Calculated properties

amorphous SiCN:H with a hydrogen content of 39 at.% (simulation cell Si36N22C28H54), reaction Si-C + H2 → Si-H + H-C of one molecule with one Si-C bond, at one 1.89 Å bond picked for a low product, with the attacked Si bonded to 1 H, 1 N and 2 C, and the leaving C to 1 H and 3 Si at angles of 90°, 110° and 146° to the bond by r²SCAN+rVV10 (remark: this method missed its lab check on reaction energies; the glass is a bond-switching model) => reaction energy relative to the gas-phase molecule and the pristine glass (negative = exothermic) -1.13 eV
the reaction Rh(EtCp)(cod)* → Rh(cyclo[CH2CH2CHCHCH2CHCHCH])(EtCp)* + H* on Rh(211), cod: 1,5-cyclooctadiene by r²SCAN+rVV10//rev-vdW-DF2 (remark: this method puts whole depositions too far uphill; the slab's lower magnetic state isn't used) => reaction energy relative to isolated adsorbed species, without coadsorbate interactions -1.14 eV
the reaction BCl* → B* + Cl* on Cu(111) by optB88-vdW//rev-vdW-DF2 (remark: not checked against measurements) => reaction energy relative to isolated adsorbed species, without coadsorbate interactions 1.08 eV
BH2N(C(CH3)(NCH3))(CH3)* → BHN(C(CH3)(NCH3))(CH3)* + H* on the Co(0001) surface by optB88-vdW//rev-vdW-DF2 (remark: not checked against measurements) => reaction energy relative to isolated adsorbed species, without coadsorbate interactions 0.13 eV
RuCl4(a) + H(a) → RuCl3(a) + HCl(a) on CsCl-type RuSi(110) (Ru/Si-terminated) by RPBE//rev-vdW-DF2 (remark: this method puts whole depositions too far uphill) => reaction energy relative to isolated adsorbed species, without coadsorbate interactions 0.30 eV
amorphous SiO2 with 4.1 OH per nm², reaction [CHO2]* + Ru(tmm)(CO)3 → [CHO2]Ru(tmm)(CO)2* + CO (Ru(tmm)(CO)3 = tricarbonyl(trimethylenemethane)ruthenium) at a full inhibitor layer of HCOOH (bound by HCOOH + OH* → CHO2* + H2O; 4.1 per nm²), 1.45 nm² cell by rev-vdW-DF2//r²SCAN+rVV10 (remark: not checked against measurements; one patch of a glass that a learned potential made; the slab has a lower form) => final-state energy with products adsorbed, relative to reactants at infinite separation 1.08 eV
OH-terminated amorphous Ta2O5 (4.7 OH nm⁻²), reaction AcOH → OAc* + H* (by O-H scission; AcOH = acetic acid), 1.27 nm² cell by HSE06-D3(BJ)//r²SCAN+rVV10 (remark: not checked against measurements; one patch of a glass that a learned potential made; the slab has a lower form) => final-state energy with products adsorbed, relative to reactants at infinite separation -1.16 eV
reaction AlH3Br* + ScBr2* → AlH2Br* + ScHBr2* on the Al/Sc-terminated Al3Sc(111) surface by rev-vdW-DF2 (remark: this method puts whole depositions too far uphill) => reaction energy relative to isolated adsorbed species, without coadsorbate interactions -0.37 eV
hydroxylated anatase TiO2(001) with 4.7×10¹⁴ cm⁻² terminal OH groups, reaction O-H* + O-TiCl3* → (O)2TiCl2* + HCl (later ligand exchange; following O-H* + TiCl4 → O-TiCl3* + HCl; the grafted Ti is bonded to one O and one OH of the surface), 1.28 nm² cell by HSE06-D3(BJ)//r²SCAN+rVV10 (remark: not checked against measurements) => ΔE to the non-interacting products (reaction energy) 0.33 eV, reaction energy with products still adsorbed 0.05 eV, E_des of the gaseous product 0.28 eV
dissociation of adsorbed CH3C(O)2CHC(CH3)O into adsorbed acetylacetonate and adsorbed O on Ir(111), acac: acetylacetonate by RPBE//rev-vdW-DF2 (remark: not checked against measurements) => reaction energy relative to isolated adsorbed species, without coadsorbate interactions -0.05 eV
the reaction SiH2(CH3)2* → SiH2CH3* + CH3* on Mo(110) by rev-vdW-DF2 (remark: not checked against measurements) => reaction energy relative to isolated adsorbed species, without coadsorbate interactions -0.56 eV
Si(111) covered by 1 ML F (one per top Si atom), etch step (*Si)2SiF2 + F2(g) → (*Si)SiF3 + *SiF (F2 breaking the Si-Si back bond; once the site has reacted with 1 F2), 1.15 nm² cell by HSE06-D3(BJ)//r²SCAN+rVV10 (remark: not checked against measurements; an adsorbed atom ends beneath the surface; an adsorbed atom starts beneath the surface) => reaction energy ΔE = E(product) − E(separated reactants), most favorable site found -7.23 eV